{"formula": "NaCu7O4", "sg": "C2/m", "xc": "rSCAN", "average electron effective mass [mₑ]": 1.32}
{"formula": "tetragonal PbCdF4", "sg": "P4/mmm", "xc": "mBEEF", "average electron effective mass [mₑ]": 0.52}
{"formula": "orthorhombic SnAl2O4", "sg": "Cmcm", "xc": "PBEsol", "average electron effective mass [mₑ]": 0.54}
{"formula": "rhombohedral Ga4AlBN6", "sg": "R3", "xc": "HSE06", "average electron effective mass [mₑ]": 0.28}
{"formula": "triclinic C7H6N4Te", "sg": "P-1", "xc": "MS-PBEl", "remark": "doubtful", "average electron effective mass [mₑ]": 4.32}
{"formula": "C12H10As2Te2", "sg": "P1", "xc": "HSE06+D3", "average electron effective mass [mₑ]": 1.89}
{"formula": "C8H6BrN3O2", "sg": "P-1", "case": "-1.2% biaxial strain in the (001) plane", "xc": "r²SCAN+rVV10", "remark": "doubtful", "average electron effective mass [mₑ]": 3.90}
{"formula": "tetragonal RbKHfCl6", "sg": "I-4", "xc": "LDA", "average electron effective mass [mₑ]": 1.93}
{"formula": "rhombohedral LiCa2AgCl6", "sg": "R3", "xc": "vdW-DF", "average electron effective mass [mₑ]": 0.58}
{"formula": "hexagonal barium nickelate", "sg": "P63mc", "case": "+2% (10-10) biaxial strain", "xc": "PBEsol", "remark": "doubtful", "average electron effective mass [mₑ]": 1.56}
{"formula": "orthorhombic Li8TiSnO8", "sg": "Amm2", "xc": "LDA", "average electron effective mass [mₑ]": 0.75}
{"formula": "rhombohedral CdIn2SiO6", "sg": "R3", "xc": "PBEsol", "average electron effective mass [mₑ]": 0.20}
{"formula": "rhombohedral SiCl3", "sg": "R-3", "case": "+1.5% [1-100]/[11-20] shear strain", "xc": "rev-vdW-DF2", "remark": "doubtful", "average electron effective mass [mₑ]": 1.48}
{"formula": "C20H19NO4", "sg": "P-1", "case": "-1.2% biaxial strain in the (010) plane", "xc": "rVV10", "remark": "doubtful", "average electron effective mass [mₑ]": 6.19}
{"formula": "AlInSi2S6", "sg": "P312", "xc": "LMBJ", "average electron effective mass [mₑ]": 0.34}
{"formula": "orthorhombic Sr2Sn", "sg": "Pnma", "xc": "MS2", "average electron effective mass [mₑ]": 0.21}
{"formula": "trigonal zinc oxide", "sg": "P3m1", "case": "under uniaxial strain of +2.4% in the [11-20] direction, other dimensions fixed", "xc": "LDA", "average electron effective mass [mₑ]": 0.14, "experiment": "unstrained ZnO (P63mc): electron mass = 0.28 m_e (density-of-states)"}
{"formula": "monoclinic C15H7Cl2N4O2", "sg": "P21/c", "case": "under 0.5 GPa pressure", "xc": "r²SCAN+D3(BJ)", "average electron effective mass [mₑ]": 0.91}
{"formula": "tetragonal Rb2LiAuH6", "sg": "I4/mmm", "case": "ε_[100] = -1%, uniaxial", "xc": "PBEsol+D3", "remark": "doubtful", "average electron effective mass [mₑ]": 0.88}
{"formula": "triclinic Sn3Ge3Cl16", "sg": "P1", "case": "ε_[100] = +3%, uniaxial", "xc": "rVV10", "remark": "doubtful", "average electron effective mass [mₑ]": 2.89}
{"formula": "TlInCl6", "sg": "C2", "case": "-3.6% biaxial strain in the (001) plane", "xc": "mBEEF", "average electron effective mass [mₑ]": 1.10}
{"formula": "tetragonal BaSr2AlO4F", "sg": "I4/mcm", "xc": "r2SCAN", "average electron effective mass [mₑ]": 1.12}
{"formula": "trigonal Li2Ta2SeTe3", "sg": "P3m1", "xc": "HSE06", "average electron effective mass [mₑ]": 0.41}
{"formula": "monoclinic Ag5Se2Cl", "sg": "C2/m", "xc": "r2SCAN", "average electron effective mass [mₑ]": 0.24}
{"formula": "monoclinic BaSBr", "sg": "C2/m", "xc": "WC", "average electron effective mass [mₑ]": 0.67}
{"formula": "monoclinic Li4CdN2", "sg": "C2/m", "case": "+2.4% (0001) biaxial strain", "xc": "HSE06", "remark": "doubtful", "average electron effective mass [mₑ]": 0.57}
{"formula": "monoclinic CH7P7O4", "sg": "Pc", "case": "under 1.5 GPa pressure", "xc": "rVV10", "remark": "doubtful", "average electron effective mass [mₑ]": 2.45}
{"formula": "rhombohedral MgCdZn2O4", "sg": "R3m", "case": "+2% (11-20) biaxial strain", "xc": "LDA", "average electron effective mass [mₑ]": 0.15}
{"formula": "C4H12Pb", "sg": "Pnma", "xc": "HSE06+D3(BJ)", "average electron effective mass [mₑ]": 0.57}
{"formula": "orthorhombic Cd3Be2Te5", "sg": "Imm2", "xc": "LDA", "average electron effective mass [mₑ]": 0.10}
{"formula": "orthorhombic nitrous oxide", "sg": "Pnma", "case": "under 8 GPa pressure", "xc": "LDA", "remark": "doubtful", "average electron effective mass [mₑ]": 3.24}
{"formula": "trigonal hafnium molybdate", "sg": "P-3m1", "xc": "r²SCAN+D3(BJ)", "average electron effective mass [mₑ]": 0.91}